Task: estimate the r2SCAN+rVV10 result for C₈H₁₈S₂Te (C2/c, no. 15).
Answer: electron mass (along c) 0.69 m_e, electron mass (normal to the bc plane) 13 m_e and electron mass (along b) 22 m_e

Q: What does r2SCAN+U give for Ir₃CoBa₂O₁₂ (C2/m, no. 12)?
A: The calculated band gap is 0.0 eV.

Q: What does r2SCAN+U give for PdFeNi₂O₆ (R3, no. 146)?
A: The site moments (Fe) is 3.92 μB and the site moments (Pd) is 0.04 μB.

Q: What does r²SCAN give for FeMoY (R-3m, no. 166)?
A: The states at the Fermi level per eV per atom of its element (Y 4d) is 0.73, the states at the Fermi level per eV per atom of its element (Mo 4d) is 0.85 and the states at the Fermi level per eV per atom of its element (Fe 3d) is 0.62.

Q: What does r2SCAN+rVV10 give for PaCa₂Tl₃S₆ (C2/m, no. 12)?
A: The volume is 26 Å³ per atom.

Task: estimate the r2SCAN+rVV10 shifted to the HSE06 gap result for Rb2Cd3Br8 (C2/m).
Answer: refractive index at 589 nm (nearly perpendicular to the bc plane) 1.83, refractive index at 589 nm (at 3° from c) 1.84 and refractive index at 589 nm (along b) 1.85

Task: estimate the r2SCAN+rVV10 shifted to the HSE06 gap result for UCs₃Se₄ (P2/c, no. 13).
Answer: refractive index at 589 nm (at 3° from a) 2.44, refractive index at 589 nm (along b) 2.49 and refractive index at 589 nm (nearly perpendicular to the ab plane) 2.73

Task: estimate the r²SCAN result for AlZn₂Ag₄ (Cmmm, no. 65).
Answer: mean Bader charge (Ag) -0.35 e, mean Bader charge (Zn) 0.18 e and mean Bader charge (Al) 1.06 e

Task: estimate the r2SCAN+rVV10 result for C₁₃H₁₇FO₃S (P2₁, no. 4).
Answer: mean Bader basin volume (C) 9.4 Å³, mean Bader basin volume (H) 6.7 Å³, mean Bader basin volume (O) 16.8 Å³, mean Bader basin volume (S) 5.5 Å³ and mean Bader basin volume (F) 16.4 Å³

Task: estimate the r²SCAN result for PdMoTa₆ (I4/mmm, no. 139).
Answer: width of hyperbolic range 0.00 eV and mean interband ε2 from 800 to 2500 nm 58

Task: estimate the r2SCAN+rVV10 result for SnTlLiBr₆ (P-31c, no. 163).
Answer: electron mass (in the ab plane) 1.6 m_e and electron mass (along c) 0.99 m_e

Task: estimate the HSE result for NaCdC₂O₆ (C2/c, no. 15).
Answer: sizes of the largest moments within atomic spheres (O) 0.13 μB

Q: What does r2SCAN+SOC give for MoCl₃ (P-31c, no. 163)?
A: The magnetic anisotropy constant is 0.19 MJ/m³ and the magnetic anisotropy energy is 0.12 meV per magnetic atom.

Q: What does r2SCAN+U+rVV10 give for Mn₂Rb₃Br₅Cl₂ (I4/mmm, no. 139)?
A: The field gradient Vzz (Mn) is -1.74 ×10²¹ V/m², the field gradient's asymmetry (Mn) is 0.00, the quadrupole coupling size (Mn) is 13.9 MHz, the highest NQR line (Mn) is 4.16 MHz, the field gradient Vzz (Cl) is 5.93 ×10²¹ V/m² and the field gradient's asymmetry (Cl) is 0.00.

Task: estimate the r2SCAN+rVV10 result for NpNiRbS₃ (P2₁/m, no. 11).
Answer: magnetic moment 0.0 μB per atom

Task: estimate the r2SCAN+rVV10 result for SbAs (R-3m, no. 166).
Answer: volume 26 Å³ per atom